DFT results

Ni₂Si (100)/CuAlTe₂ (110) stack
functional: r²SCAN+rVV10
minimum distance across the interface d_min: 2.36 Å
interfacial dipole shift: 0.0375 eV

MoC (101̄0)/MgGeO₃ (110) stack, coincidence cell 2
functional: r²SCAN+rVV10
minimum distance across the interface d_min: 1.50 Å
interfacial dipole shift: 1.44 eV